crystal & space group & system & theory & remark & result \\
\hline
tetragonal PdGd2BaO5 & P4/mbm, #127 & (101) slab, 4.4 Å slab & r2SCAN & - & calculated band gap 1.19 eV \\
tetragonal NbK2FrO4 & I-42m, #121 & - & r2SCAN & - & lattice constant a 6.534 Å; lattice constant c 8.232 Å \\
orthorhombic TiWHf2O8 & Imm2, #44 & - & HSE06 & - & net moment 0.17 μB/atom \\
tetragonal GaIn2Zr & P4/mmm, #123 & neutral Ga vacancy, vs. pure elements, 32 atoms/cell & PBEsol & - & defect formation energy 0.89 eV \\
trigonal Be2MgP2 & P-3m1, #164 & (11-20) slab, 5.4 Å slab & BLYP & - & electron affinity 4.17 eV \\
tetragonal CuAu2Ta & P4mm, #99 & - & PET-OMAD-S (machine-learned potential) & - & bulk modulus 173 GPa \\
In3Sb2 & P-3m1 & - & PBEsol & - & volume 29.6 Å³/atom \\
Co2GaGe2 & P-3m1 & - & HSE06 & - & density of states within about 0.4 eV of the Fermi level 0.244 states/eV per atom \\
triclinic PtSnTeS3 & P1, #1 & - & rev-vdW-DF2 & - & median energy of the optical transitions 2.542 eV; energy of mixing from SnPtTe4 and SnPtS4 in the C2/m structure 8.379 meV/atom \\
K2Na3LiNi2O4 & C222 & - & LDA+U & - & net moment 0.17 μB/atom \\
orthorhombic PtSr2H6 & Cmce, #64 & - & HSE06 & - & calculated widest gap near the Fermi level 2.092 eV; calculated gap between filled and empty levels 2.092 eV \\
tetragonal K2RbOCl & P4/mbm, #127 & - & MACE-MPA-0+D3(BJ) (machine-learned potential) & - & shear modulus (Hill average) 12.65 GPa; Young's modulus (Hill average) 32.43 GPa; elastic constant C11 40.69 GPa; elastic constant C12 17.74 GPa; elastic constant C13 14.26 GPa; elastic constant C33 48.99 GPa \\
tetragonal ordered Zr0.6Ti0.4N & I4/mmm, #139 & - & PBEsol & - & density of states within about 0.2 eV of the Fermi level 0.392 states/eV per atom \\
tetragonal AgNi6Ir & P4/mmm, #123 & - & HSE03 & - & density of states within about 0.4 eV of the Fermi level 0.466 states/eV per atom; spin polarisation near the Fermi level -50.29 %; largest spin moment on one atom 0.988 μB \\
monoclinic Al6NP4As & Pm, #6 & - & HSE06 & - & calculated widest gap near the Fermi level 0.931 eV; calculated gap between filled and empty levels 0.931 eV \\
cubic GaCoIrSc & F-43m, #216 & - & PET-OMat-S (machine-learned potential) & - & shear modulus (Hill average) 70.80 GPa; Young's modulus (Hill average) 186.5 GPa; elastic constant C11 243.0 GPa; elastic constant C12 132.9 GPa; elastic constant C44 83.79 GPa; Poisson's ratio (Hill average) 0.317 \\
tetragonal Cu2Rh5Mn & I4/mmm, #139 & - & r2SCAN & doubtful & bulk modulus 213 GPa \\
orthorhombic Al2CuNi3 & Cmmm, #65 & (100) slab, 5.2 Å slab & HSE06 & doubtful: it includes the strain energy of another functional's geometry & surface energy 2.12 J/m2 \\
Ca4Sn2N & I41/amd & O substituting for N, 1 in 4 & HSE06 & - & density of states within about 0.4 eV of the Fermi level 0.392 states/eV per atom \\
BaSrTiSe4 & P21/m & - & PBEsol+DMFT & - & largest lasting moment of a d shell in the paramagnet 0.034 μB; largest instantaneous moment of a d shell 1.463 μB \\
monoclinic Ge2BiSb3Te8 & Pm, #6 & - & r²SCANh & doubtful: it includes the strain energy of another functional's geometry & energy of mixing from GeBi2Te4 and GeSb2Te4 in the R-3m structure 0.064 meV/atom \\
tetragonal FeRuLaP2 & I-4m2, #119 & (100) slab, 9.8 Å slab & HISS & - & work function 4.32 eV \\
tetragonal Ga4V2Mg & I4/mmm, #139 & Zr substituting for vanadium, 1 out of 8 & PBEsol & doubtful: the cells may be in different spin or electronic states, so their differences needn't come from the stated change & substitution energy -0.14 eV \\
AgRhF5 & C2/c & neutral F vacancy (site 1 of 3), 28-atom cell & optPBE-vdW & - & density of states within about 0.4 eV of the Fermi level 0.643 states/eV per atom; spin polarisation near the Fermi level -45.89 %; net spin moment of the cell 4.992 μB; largest spin moment on one atom 0.843 μB \\